Calculated properties

rev-vdW-DF2 gives a freestanding sheet of Bi₂S₃ (two layers, parallel, S over Bi) a theoretical band-gap energy of 0.85 eV.
HSE06 gives a freestanding sheet of GeSb₂Se₄ (two layers, turned 180°, Se over a deeper Se) (remark: doubtful: the step to a band edge, which was taken from another method's bands, may not hold here) a theoretical band-gap energy of 0.00 eV.
r2SCAN predicts that a freestanding sheet of ZrS₂ (two layers, turned 180°, S over a deeper S) has an electron affinity of 5.32 eV.
PET-OMAD-S (machine-learned potential) gives monoclinic Nb₂PSbS₂ [Cm] a G_VRH of 48.50 GPa, a Young's modulus (Voigt–Reuss–Hill average) of 122.2 GPa, a maximum zone-centre vibrational frequency of the computational cell of 391.5 1/cm, a Poisson's ratio from the Hill-averaged bulk and shear moduli of 0.260, a longitudinal acoustic velocity (polycrystalline average) of 5.003 km/s and a transverse sound velocity vt of the polycrystalline aggregate of 2.849 km/s.